Relaxed structures from a DFT study of interstitial Cu at the Σ3 (112)[1-10] symmetric tilt grain boundary in rock-salt TiN

They can include metastable forms and reference structures, such as a clean host or a free molecule. Learned potentials proposed many of the starting structures, and made any amorphous part.

A periodic cell (CuN120Ti120), relaxed in r2SCAN with the first 40 atoms held:
241
Lattice="5.9852 7.3304 0 -5.9852 7.3304 0 0 0 26.7566" pbc="T T T"
Ti -2.244 3.867 0
Ti 0.748 3.867 0
N -5.237 7.582 0
N -2.244 7.582 0
N 0.748 7.582 0
N 3.741 7.582 0
Ti -2.244 11.197 0
Ti 0.748 11.197 0
N -3.741 4.885 1.202
N -0.748 4.885 1.202
N 2.244 4.885 1.202
N -0.748 12.215 1.202
Ti -0.748 1.259 1.251
Ti -3.741 8.589 1.251
Ti -0.748 8.589 1.251
Ti 2.244 8.589 1.251
Ti -2.244 6.134 1.818
Ti 0.748 6.134 1.818
Ti 3.741 6.134 1.818
Ti 0.748 13.464 1.818
N 0.748 2.503 1.904
N -2.244 9.833 1.904
N 0.748 9.833 1.904
N 3.741 9.833 1.904
N 0.748 2.503 24.853
Ti -2.244 6.134 24.939
Ti 0.748 6.134 24.939
Ti 3.741 6.134 24.939
N -2.244 9.833 24.853
N 0.748 9.833 24.853
N 3.741 9.833 24.853
Ti 0.748 13.464 24.939
Ti -0.748 1.259 25.505
Ti -3.741 8.589 25.505
Ti -0.748 8.589 25.505
Ti 2.244 8.589 25.505
N -3.741 4.885 25.555
N -0.748 4.885 25.555
N 2.244 4.885 25.555
N -0.748 12.215 25.555
Ti -0.748 3.673 2.779
Ti 2.247 3.674 2.779
N -3.74 7.317 2.792
N -0.748 7.317 2.791
N 2.244 7.317 2.791
N 5.236 7.317 2.792
Ti -0.746 11.004 2.777
Ti 2.245 11.004 2.777
N -2.244 4.911 3.64
N 0.748 4.911 3.64
N 3.741 4.911 3.639
N 0.748 12.241 3.64
Ti 0.749 1.228 3.687
Ti -2.243 8.558 3.687
Ti 0.748 8.557 3.689
Ti 3.74 8.557 3.687
N -0.748 2.454 4.534
Ti -3.741 6.127 4.48
Ti -0.748 6.131 4.479
Ti 2.243 6.131 4.479
N -3.741 9.784 4.534
N -0.749 9.783 4.536
N 2.245 9.783 4.536
Ti -0.749 13.457 4.48
Ti -2.244 3.668 5.4
Ti 0.749 3.67 5.399
N -5.237 7.329 5.385
N -2.243 7.329 5.388
N 0.748 7.329 5.39
N 3.739 7.329 5.388
Ti -2.243 10.998 5.399
Ti 0.749 10.996 5.399
Ti -0.748 1.235 6.235
N -3.74 4.896 6.222
N -0.748 4.894 6.226
N 2.244 4.894 6.226
Ti -3.739 8.566 6.235
Ti -0.745 8.566 6.242
Ti 2.243 8.565 6.242
N -0.75 12.226 6.221
N 0.747 2.44 7.107
Ti -2.245 6.096 7.099
Ti 0.746 6.094 7.101
Ti 3.737 6.096 7.098
N -2.241 9.766 7.113
N 0.748 9.764 7.121
N 3.736 9.766 7.113
Ti 0.746 13.423 7.089
Ti -0.755 3.656 7.95
Ti 2.248 3.656 7.95
N -3.737 7.331 7.944
N 5.232 7.331 7.944
Ti -0.745 10.999 7.941
Ti 2.238 10.999 7.941
N -0.743 7.329 7.955
N 2.238 7.329 7.955
Ti 0.748 1.189 8.825
N -2.244 4.881 8.809
N 0.748 4.887 8.816
N 3.74 4.881 8.808
Ti -2.222 8.536 8.844
Ti 3.719 8.537 8.844
N 0.748 12.207 8.805
Ti 0.748 8.534 8.869
Ti -3.745 6.101 9.644
Ti -0.747 13.431 9.644
N -0.756 2.434 9.683
Ti -0.757 6.117 9.674
Ti 2.251 6.116 9.674
N -3.735 9.765 9.682
N -0.746 9.752 9.708
N 2.241 9.752 9.708
N -5.238 7.337 10.524
N -2.233 7.342 10.547
N 3.728 7.342 10.546
Ti -2.26 3.68 10.567
Ti 0.745 3.691 10.556
N 0.748 7.346 10.57
Ti -2.234 11.01 10.567
Ti 0.746 10.976 10.565
Ti -0.81 1.254 11.354
N -3.744 4.824 11.445
Ti -3.681 8.585 11.354
N -0.747 12.155 11.445
N -0.754 4.836 11.46
N 2.248 4.836 11.46
Ti -0.741 8.523 11.557
Ti 2.235 8.523 11.556
N 0.748 2.48 12.123
Ti -2.253 6.081 12.115
Ti 0.748 6.071 12.124
Ti 3.749 6.081 12.115
Ti 0.748 13.38 12.078
N -2.247 9.781 12.159
N 0.748 9.779 12.17
N 3.743 9.781 12.159
Cu 0.747 0.998 13.378
Ti -0.774 3.473 13.379
Ti 2.27 3.473 13.379
N -3.755 6.942 13.379
N 5.25 6.942 13.379
N -0.759 7.089 13.379
N 2.253 7.089 13.379
Ti -0.752 10.773 13.379
Ti 2.248 10.773 13.379
N 0.749 2.479 14.633
Ti -2.252 6.08 14.642
Ti 0.748 6.07 14.633
Ti 3.749 6.08 14.641
N -2.246 9.779 14.598
N 0.748 9.777 14.587
N 3.743 9.78 14.598
Ti 0.748 13.379 14.678
Ti -0.741 8.522 15.199
Ti 2.235 8.522 15.199
N -3.744 4.823 15.311
N -0.754 4.835 15.296
N 2.249 4.835 15.296
N -0.746 12.153 15.311
Ti -0.81 1.254 15.402
Ti -3.681 8.584 15.402
Ti -2.26 3.679 16.189
Ti 0.745 3.69 16.201
N -5.238 7.337 16.232
N -2.234 7.341 16.21
N 0.748 7.346 16.186
N 3.728 7.341 16.21
Ti -2.234 11.009 16.189
Ti 0.746 10.976 16.192
N -0.746 9.751 17.048
N 2.241 9.752 17.048
N -0.755 2.434 17.074
Ti -3.745 6.1 17.112
Ti -0.757 6.116 17.082
Ti 2.251 6.115 17.082
N -3.735 9.764 17.074
Ti -0.747 13.43 17.112
Ti 0.748 1.188 17.931
N -2.244 4.88 17.948
N 0.748 4.887 17.941
N 3.74 4.88 17.948
Ti -2.223 8.535 17.913
Ti 0.748 8.533 17.888
Ti 3.718 8.536 17.913
N 0.748 12.207 17.952
Ti -0.755 3.656 18.806
Ti 2.248 3.656 18.807
N -3.737 7.331 18.812
N -0.743 7.328 18.801
N 2.238 7.328 18.801
N 5.232 7.331 18.813
Ti -0.745 10.999 18.815
Ti 2.238 10.999 18.816
N 0.748 2.439 19.649
N -2.24 9.766 19.644
N 0.748 9.764 19.636
N 3.736 9.766 19.644
Ti -2.244 6.095 19.658
Ti 0.746 6.094 19.656
Ti 3.737 6.095 19.658
Ti 0.746 13.422 19.667
Ti -0.748 1.235 20.522
N -3.74 4.896 20.535
N -0.748 4.894 20.53
N 2.244 4.894 20.53
Ti -3.739 8.566 20.522
Ti -0.745 8.566 20.515
Ti 2.244 8.565 20.514
N -0.75 12.226 20.535
Ti -2.243 3.668 21.357
Ti 0.749 3.67 21.358
N -5.237 7.329 21.371
N -2.243 7.329 21.369
N 0.748 7.329 21.367
N 3.739 7.329 21.369
Ti -2.243 10.998 21.358
Ti 0.75 10.996 21.359
N -0.748 2.454 22.222
N -3.741 9.784 22.222
N -0.749 9.783 22.221
N 2.245 9.783 22.221
Ti -3.74 6.127 22.277
Ti -0.747 6.131 22.277
Ti 2.243 6.131 22.277
Ti -0.749 13.457 22.276
Ti 0.749 1.228 23.07
N -2.245 4.911 23.117
N 0.748 4.911 23.116
N 3.741 4.911 23.117
Ti -2.243 8.558 23.07
Ti 0.748 8.557 23.068
Ti 3.74 8.558 23.07
N 0.748 12.241 23.117
Ti -0.748 3.673 23.978
Ti 2.247 3.673 23.978
N -3.74 7.317 23.965
N -0.748 7.317 23.965
N 2.244 7.316 23.965
N 5.237 7.317 23.965
Ti -0.745 11.004 23.98
Ti 2.245 11.004 23.981

A slab (CuN120Ti120), relaxed in r2SCAN with the first 40 atoms held:
241
Lattice="5.9852 7.3304 0 -5.9852 7.3304 0 0 0 39.68" pbc="T T F"
N 0.75 2.449 18.361
N -2.242 9.779 18.361
N 0.75 9.779 18.361
N 3.743 9.779 18.361
Ti -2.242 6.079 18.452
Ti 0.75 6.079 18.452
Ti 3.743 6.079 18.452
Ti 0.75 13.409 18.452
Ti -0.746 1.208 19.021
Ti -3.738 8.538 19.021
Ti -0.746 8.538 19.021
Ti 2.247 8.538 19.021
N -3.738 4.833 19.073
N -0.746 4.833 19.073
N 2.247 4.832 19.073
N -0.746 12.163 19.073
Ti -2.242 3.813 20.274
Ti 0.75 3.812 20.274
N -5.235 7.529 20.27
N -2.242 7.529 20.27
N 0.75 7.529 20.27
N 3.743 7.529 20.27
Ti -2.242 11.143 20.274
Ti 0.75 11.143 20.274
Ti -0.746 1.197 21.525
N -3.738 4.823 21.477
N -0.746 4.823 21.477
N 2.247 4.823 21.477
Ti -3.738 8.526 21.525
Ti -0.746 8.527 21.525
Ti 2.247 8.527 21.525
N -0.746 12.153 21.477
Ti -2.242 6.064 22.105
Ti 0.75 6.064 22.105
Ti 3.743 6.064 22.105
Ti 0.75 13.394 22.105
N 0.75 2.441 22.181
N -2.242 9.771 22.181
N 0.75 9.771 22.181
N 3.743 9.771 22.181
Cu 5.238 7.36 6.441
N 3.749 4.736 6.5
N -2.247 4.755 6.5
N 0.751 4.755 6.501
N 0.741 12.066 6.5
Ti -0.748 3.744 7.16
Ti 2.242 3.735 7.172
Ti -0.748 11.046 7.177
Ti 2.247 11.065 7.171
N 0.761 2.391 7.977
Ti -2.242 5.988 7.975
Ti 0.746 5.988 7.975
Ti 3.73 5.969 7.984
N -2.246 9.686 7.965
N 0.75 9.686 7.964
N 3.729 9.722 7.977
Ti 0.76 13.299 7.985
Ti -0.748 1.23 8.784
N -3.724 4.846 8.841
N 2.228 4.847 8.841
N -0.748 4.86 8.832
Ti -3.743 8.575 8.809
Ti -0.748 8.571 8.81
Ti 2.246 8.575 8.81
N -0.748 12.181 8.839
Ti -2.238 3.629 9.742
Ti 0.741 3.629 9.742
N -5.242 7.306 9.654
N -2.245 7.304 9.669
N 0.75 7.304 9.669
N 3.747 7.306 9.654
Ti -2.248 10.96 9.759
Ti 0.752 10.96 9.759
Ti -3.746 6.091 10.548
Ti -0.748 6.087 10.55
Ti 2.249 6.09 10.548
N -3.741 9.702 10.543
N -0.748 9.702 10.542
N 2.246 9.702 10.543
Ti -0.748 13.422 10.543
N -0.748 2.387 10.552
Ti 0.749 1.161 11.395
N -2.242 4.854 11.436
N 0.748 4.854 11.435
N 3.741 4.855 11.437
Ti -2.242 8.49 11.398
Ti 0.747 8.491 11.398
Ti 3.742 8.493 11.395
N 0.749 12.185 11.437
Ti -0.748 3.618 12.299
Ti 2.239 3.615 12.299
N -3.741 7.286 12.282
N -0.748 7.287 12.285
N 2.246 7.286 12.283
N 5.238 7.285 12.281
Ti -0.748 10.945 12.294
Ti 2.25 10.945 12.299
N 0.749 2.395 13.141
N -2.244 9.726 13.141
N 0.75 9.726 13.141
N 3.742 9.725 13.141
Ti 3.742 6.05 13.151
Ti -2.247 6.056 13.151
Ti 0.751 6.055 13.151
Ti 0.749 13.38 13.15
Ti -0.746 1.193 14.016
N -3.74 4.85 14.023
N 2.246 4.85 14.023
N -0.747 4.85 14.023
Ti -3.741 8.518 14.015
Ti -0.746 8.519 14.018
Ti 2.249 8.518 14.016
N -0.747 12.179 14.023
Ti -2.243 3.623 14.86
Ti 0.751 3.623 14.86
N -5.236 7.28 14.865
N -2.243 7.281 14.867
N 0.751 7.281 14.867
N 3.743 7.28 14.864
Ti -2.243 10.952 14.862
Ti 0.75 10.952 14.862
N -0.746 2.406 15.724
N -3.738 9.735 15.724
N -0.746 9.735 15.724
N 2.246 9.735 15.724
Ti -3.739 6.082 15.78
Ti -0.746 6.08 15.778
Ti 2.247 6.082 15.78
Ti -0.746 13.416 15.78
Ti 0.752 1.177 16.569
N -2.243 4.861 16.621
N 0.75 4.862 16.621
N 3.743 4.862 16.621
Ti -2.241 8.507 16.569
Ti 0.75 8.507 16.57
Ti 3.742 8.507 16.569
N 0.75 12.192 16.621
Ti -0.746 3.625 17.487
Ti 2.247 3.626 17.488
N -3.739 7.268 17.475
N -0.746 7.268 17.475
N 2.246 7.268 17.475
N 5.239 7.269 17.475
Ti -0.745 10.956 17.487
Ti 2.248 10.955 17.488
Ti -0.746 3.61 23.061
Ti 2.247 3.61 23.06
N -3.739 7.261 23.071
N -0.746 7.261 23.071
N 2.246 7.261 23.071
N 5.239 7.261 23.071
Ti -0.745 10.94 23.061
Ti 2.247 10.94 23.061
N -2.242 4.853 23.927
N 0.75 4.853 23.927
N 3.743 4.853 23.927
N 0.75 12.183 23.927
Ti 0.751 1.173 23.974
Ti -2.242 8.503 23.974
Ti 0.751 8.503 23.974
Ti 3.743 8.503 23.974
N -0.746 2.396 24.826
Ti -3.738 6.081 24.762
Ti -0.745 6.081 24.763
Ti 2.247 6.081 24.762
N -3.739 9.726 24.826
N -0.746 9.726 24.826
N 2.246 9.726 24.826
Ti -0.746 13.411 24.762
Ti -2.243 3.622 25.684
Ti 0.75 3.622 25.684
N -5.235 7.271 25.681
N -2.243 7.271 25.681
N 0.75 7.271 25.681
N 3.743 7.271 25.681
Ti -2.243 10.953 25.684
Ti 0.75 10.953 25.684
Ti -0.747 1.167 26.533
N -3.74 4.84 26.524
N -0.747 4.84 26.524
N 2.246 4.84 26.524
Ti -3.74 8.498 26.533
Ti -0.747 8.498 26.533
Ti 2.246 8.498 26.533
N -0.747 12.17 26.524
N 0.749 2.396 27.403
Ti -2.243 6.043 27.387
Ti 0.749 6.043 27.387
Ti 3.742 6.043 27.387
N -2.244 9.726 27.403
N 0.749 9.726 27.403
N 3.742 9.727 27.403
Ti 0.749 13.373 27.387
N -3.74 7.291 28.248
N -0.747 7.291 28.248
N 2.245 7.291 28.248
N 5.238 7.291 28.248
Ti -0.747 3.6 28.287
Ti 2.245 3.6 28.287
Ti -0.747 10.93 28.287
Ti 2.245 10.93 28.287
Ti 0.748 1.198 29.134
N -2.244 4.813 29.136
N 0.749 4.813 29.136
N 3.742 4.813 29.136
Ti -2.245 8.528 29.134
Ti 0.748 8.528 29.134
Ti 3.741 8.528 29.134
N 0.749 12.143 29.136
Ti -3.74 6.065 29.931
Ti -0.748 6.065 29.931
Ti 2.245 6.065 29.931
Ti -0.748 13.396 29.931
N -0.747 2.408 30.018
N -3.74 9.739 30.018
N -0.747 9.739 30.018
N 2.245 9.739 30.018
N -5.236 7.296 30.847
N -2.244 7.296 30.847
N 0.749 7.296 30.847
N 3.741 7.296 30.847
Ti -2.244 3.683 30.865
Ti 0.749 3.683 30.865
Ti -2.244 11.013 30.865
Ti 0.749 11.013 30.865
Ti -0.748 1.089 31.708
N -3.74 4.793 31.723
N -0.747 4.793 31.723
N 2.245 4.793 31.723
Ti -3.741 8.419 31.708
Ti -0.748 8.419 31.708
Ti 2.245 8.419 31.708
N -0.747 12.124 31.723
Ti -2.244 6.167 32.513
Ti 0.748 6.167 32.513
Ti 3.741 6.167 32.513
Ti 0.748 13.498 32.513
N -3.74 7.183 33.174
N -0.748 7.183 33.174
N 2.245 7.182 33.174
N 5.238 7.183 33.174

A slab (CuN120Ti120), relaxed in r2SCAN with the first 40 atoms held:
241
Lattice="5.9852 7.3304 0 -5.9852 7.3304 0 0 0 39.68" pbc="T T F"
N 0.75 2.449 18.361
N -2.242 9.779 18.361
N 0.75 9.779 18.361
N 3.743 9.779 18.361
Ti -2.242 6.079 18.452
Ti 0.75 6.079 18.452
Ti 3.743 6.079 18.452
Ti 0.75 13.409 18.452
Ti -0.746 1.208 19.021
Ti -3.738 8.538 19.021
Ti -0.746 8.538 19.021
Ti 2.247 8.538 19.021
N -3.738 4.833 19.073
N -0.746 4.833 19.073
N 2.247 4.832 19.073
N -0.746 12.163 19.073
Ti -2.242 3.813 20.274
Ti 0.75 3.812 20.274
N -5.235 7.529 20.27
N -2.242 7.529 20.27
N 0.75 7.529 20.27
N 3.743 7.529 20.27
Ti -2.242 11.143 20.274
Ti 0.75 11.143 20.274
Ti -0.746 1.197 21.525
N -3.738 4.823 21.477
N -0.746 4.823 21.477
N 2.247 4.823 21.477
Ti -3.738 8.526 21.525
Ti -0.746 8.527 21.525
Ti 2.247 8.527 21.525
N -0.746 12.153 21.477
Ti -2.242 6.064 22.105
Ti 0.75 6.064 22.105
Ti 3.743 6.064 22.105
Ti 0.75 13.394 22.105
N 0.75 2.441 22.181
N -2.242 9.771 22.181
N 0.75 9.771 22.181
N 3.743 9.771 22.181
Cu -0.747 5.96 5.958
N -2.234 4.769 6.446
N 0.74 4.769 6.446
N 3.736 4.76 6.497
N 0.755 12.09 6.497
Ti -0.747 11.083 7.144
Ti -0.747 3.674 7.234
Ti 2.227 3.754 7.16
Ti 2.263 11.084 7.161
N 0.75 2.366 7.952
Ti -2.251 5.999 8.034
Ti 0.758 5.999 8.034
Ti 3.741 5.988 7.975
N -2.243 9.708 7.962
N 0.75 9.708 7.962
N 3.741 9.697 7.953
Ti 0.751 13.318 7.975
Ti -0.747 1.226 8.823
N -3.752 4.85 8.839
N 2.258 4.85 8.839
Ti -3.751 8.582 8.803
Ti -0.748 8.585 8.76
Ti 2.255 8.582 8.802
N -0.747 12.191 8.825
N -0.747 4.85 8.859
N -5.233 7.306 9.67
N -2.238 7.311 9.659
N 0.744 7.311 9.659
N 3.74 7.306 9.67
Ti -2.243 10.963 9.74
Ti 0.748 10.963 9.74
Ti -2.247 3.633 9.758
Ti 0.753 3.633 9.758
N -0.747 2.372 10.548
Ti -3.749 6.087 10.547
Ti -0.747 6.083 10.55
Ti 2.254 6.087 10.548
N -3.738 9.703 10.54
N -0.747 9.707 10.531
N 2.245 9.703 10.54
Ti -0.748 13.423 10.543
Ti 0.752 1.162 11.402
N -2.246 4.855 11.441
N 0.753 4.855 11.442
N 3.746 4.853 11.434
Ti -2.24 8.487 11.384
Ti 0.747 8.486 11.384
Ti 3.74 8.492 11.402
N 0.746 12.183 11.434
Ti -0.747 3.614 12.301
Ti 2.249 3.613 12.298
N -3.739 7.287 12.283
N -0.747 7.286 12.283
N 2.245 7.287 12.283
N 5.238 7.287 12.283
Ti -0.747 10.947 12.296
Ti 2.241 10.943 12.299
N 0.751 2.394 13.142
Ti 3.74 6.052 13.149
N -2.242 9.724 13.137
N 0.749 9.724 13.137
N 3.741 9.725 13.142
Ti 0.75 13.382 13.149
Ti -2.244 6.055 13.152
Ti 0.75 6.054 13.152
Ti -0.745 1.189 14.019
N -3.739 4.849 14.022
N -0.747 4.849 14.023
N 2.246 4.849 14.022
Ti -3.736 8.521 14.016
Ti -0.745 8.526 14.015
Ti 2.246 8.521 14.016
N -0.746 12.179 14.021
Ti -2.244 3.621 14.861
Ti 0.752 3.621 14.861
N -5.234 7.28 14.865
N -2.242 7.281 14.865
N 0.75 7.281 14.865
N 3.743 7.28 14.865
Ti -2.241 10.953 14.86
Ti 0.749 10.953 14.861
N -0.746 2.406 15.725
N -3.738 9.735 15.724
N -0.746 9.736 15.725
N 2.246 9.735 15.724
Ti -3.739 6.082 15.78
Ti -0.746 6.082 15.778
Ti 2.248 6.082 15.78
Ti -0.746 13.411 15.779
Ti 0.751 1.176 16.57
N -2.242 4.862 16.621
N 0.751 4.862 16.621
N 3.743 4.862 16.621
Ti -2.242 8.506 16.567
Ti 0.752 8.506 16.567
Ti 3.744 8.507 16.569
N 0.75 12.192 16.621
Ti -0.745 3.626 17.487
Ti 2.248 3.625 17.488
N -3.739 7.269 17.475
N -0.746 7.269 17.475
N 2.246 7.268 17.475
N 5.239 7.268 17.474
Ti -0.745 10.956 17.487
Ti 2.247 10.956 17.488
Ti -0.746 3.609 23.061
Ti 2.247 3.609 23.061
N -3.739 7.261 23.071
N -0.746 7.261 23.071
N 2.246 7.261 23.071
N 5.239 7.261 23.071
Ti -0.745 10.94 23.061
Ti 2.247 10.94 23.061
N -2.242 4.852 23.927
N 0.75 4.852 23.927
N 3.743 4.852 23.927
N 0.75 12.182 23.927
Ti 0.751 1.171 23.974
Ti -2.242 8.502 23.974
Ti 0.751 8.502 23.974
Ti 3.743 8.502 23.974
N -0.746 2.394 24.826
Ti -3.738 6.079 24.763
Ti -0.745 6.079 24.763
Ti 2.247 6.079 24.763
N -3.739 9.725 24.826
N -0.746 9.725 24.827
N 2.247 9.725 24.826
Ti -0.745 13.41 24.763
Ti -2.243 3.62 25.684
Ti 0.75 3.62 25.684
N -5.235 7.269 25.681
N -2.243 7.269 25.681
N 0.75 7.269 25.681
N 3.743 7.269 25.681
Ti -2.243 10.951 25.684
Ti 0.75 10.951 25.684
Ti -0.747 1.165 26.534
N -3.739 4.837 26.525
N -0.747 4.837 26.525
N 2.246 4.837 26.525
Ti -3.739 8.495 26.534
Ti -0.747 8.495 26.534
Ti 2.246 8.495 26.534
N -0.747 12.167 26.525
N 0.749 2.393 27.403
Ti -2.243 6.04 27.388
Ti 0.749 6.04 27.388
Ti 3.742 6.04 27.388
N -2.243 9.724 27.403
N 0.749 9.724 27.403
N 3.742 9.724 27.403
Ti 0.749 13.37 27.388
N -3.74 7.288 28.249
N -0.747 7.288 28.249
N 2.246 7.288 28.249
N 5.238 7.288 28.249
Ti -0.747 3.596 28.288
Ti 2.246 3.596 28.288
Ti -0.747 10.926 28.288
Ti 2.246 10.926 28.288
Ti 0.748 1.194 29.135
N -2.243 4.809 29.137
N 0.749 4.809 29.137
N 3.742 4.809 29.137
Ti -2.244 8.524 29.135
Ti 0.748 8.524 29.135
Ti 3.741 8.524 29.135
N 0.749 12.14 29.137
Ti -3.74 6.061 29.933
Ti -0.747 6.061 29.933
Ti 2.245 6.061 29.933
Ti -0.747 13.392 29.933
N -0.747 2.404 30.019
N -3.74 9.735 30.019
N -0.747 9.735 30.019
N 2.246 9.735 30.019
N -5.236 7.292 30.848
N -2.244 7.292 30.848
N 0.749 7.292 30.848
N 3.742 7.292 30.848
Ti -2.243 3.679 30.866
Ti 0.749 3.679 30.866
Ti -2.243 11.009 30.866
Ti 0.749 11.009 30.866
Ti -0.748 1.084 31.709
N -3.739 4.789 31.724
N -0.747 4.789 31.724
N 2.246 4.789 31.724
Ti -3.74 8.415 31.709
Ti -0.748 8.415 31.709
Ti 2.245 8.415 31.709
N -0.747 12.119 31.724
Ti -2.244 6.163 32.514
Ti 0.749 6.163 32.514
Ti 3.741 6.163 32.514
Ti 0.749 13.493 32.514
N -3.74 7.178 33.175
N -0.747 7.178 33.175
N 2.245 7.178 33.175
N 5.238 7.178 33.175
